First-principles data

crystal, symmetry, system, functional, volume [Å³ per atom]
MoPtAl2, P4/mmm, -2% biaxial strain in the (001) plane, DFT (r2SCAN), 15